{"formula": "the gas-phase ion-pair formation e⁻ + SeCl(OSiMe3) → Se(OSiMe3)⁺ + Cl⁻ + e⁻", "xc": "r2SCAN-D4//ωB97X-D3(BJ)", "remark": "not checked against measurements", "E_th (thermochemical, 0 K) [eV]": 7.04}
{"formula": "gas-phase dissociative electron attachment e⁻ + Y(NHMe)3 → Y(NHMe)2⁻ + NHMe", "xc": "r2SCAN-D4//ωB97X-D3(BJ)", "remark": "not checked against measurements", "E_th (thermochemical, 0 K) [eV]": 2.97}
{"formula": "gas-phase dissociative electron attachment e⁻ + Ti(NMe2)3(OSiH3) → Ti(NMe2)2(OSiH3)⁻ + NMe2", "xc": "PBE0-D3(BJ)//ωB97X-D3(BJ)", "remark": "not checked against measurements; a ground state's spin is unsure", "E_th (thermochemical, 0 K) [eV]": 2.95}
{"formula": "gas-phase dissociative ionization e⁻ + Ti(CH2Ph)Cl3 → Ti(CH2Ph)Cl2 + Cl⁺ + 2 e⁻", "xc": "r2SCAN-D4//ωB97X-D3(BJ)", "remark": "not checked against measurements", "E_th (thermochemical, 0 K) [eV]": 17.15}
{"formula": "the gas-phase dissociative ionization e⁻ + PH(NEt2)2 → P(NEt2)2⁺ + H + 2 e⁻", "xc": "B2GP-PLYP-D3(BJ)//ωB97X-D3(BJ)", "remark": "not checked against measurements", "E_th (thermochemical, 0 K) [eV]": 8.26}
{"formula": "gas-phase dissociative ionization e⁻ + Si(OMe)2(OEt) → Si(OMe)(OEt)⁺ + OCH3 + 2 e⁻", "xc": "CCSD(T)//ωB97X-D3(BJ)", "remark": "not checked against measurements", "E_th (thermochemical, 0 K) [eV]": 11.33}
{"formula": "Cr(C2H4)(CO)3⁻ + CO channel of dissociative attachment to Cr(C2H4)(CO)4 in the gas phase", "xc": "B2GP-PLYP-D3(BJ)//ωB97X-D3(BJ)", "remark": "not checked against measurements; the double hybrid and the other functionals disagree; spin-contaminated", "E_th (thermochemical, 0 K) [eV]": 1.17}
{"formula": "gas-phase ion-pair formation e⁻ + Pt(CO)3(PMe3) → Pt(CO)2(PMe3)⁻ + CO⁺ + e⁻", "xc": "PBE0-D3(BJ)//ωB97X-D3(BJ)", "remark": "not checked against measurements", "E_th (thermochemical, 0 K) [eV]": 14.25}
{"formula": "the gas-phase dissociative electron attachment e⁻ + SbCl2(OtBu) → SbCl2 + OtBu⁻", "xc": "r2SCAN-D4//ωB97X-D3(BJ)", "remark": "not checked against measurements", "E_th (thermochemical, 0 K) [eV]": 1.24}
{"formula": "ion-pair dissociation of gaseous MoCl5(thf) by electron impact into MoCl4(thf)⁺ and Cl⁻", "case": "thf: tetrahydrofuran", "xc": "PBE0-D3(BJ)//ωB97X-D3(BJ)", "remark": "not checked against measurements", "E_th (thermochemical, 0 K) [eV]": 6.26}
{"formula": "gas-phase ion-pair formation e⁻ + In(SiMe3)Cl2 → InCl2⁻ + SiMe3⁺ + e⁻", "xc": "CCSD(T)//ωB97X-D3(BJ)", "remark": "not checked against measurements", "E_th (thermochemical, 0 K) [eV]": 5.77}
{"formula": "the gas-phase ion-pair formation e⁻ + As(NEt2)2(OH) → As(NEt2)(OH)⁻ + NEt2⁺ (rearranged) + e⁻", "xc": "r2SCAN-D4//ωB97X-D3(BJ)", "remark": "not checked against measurements", "E_th (thermochemical, 0 K) [eV]": 6.71}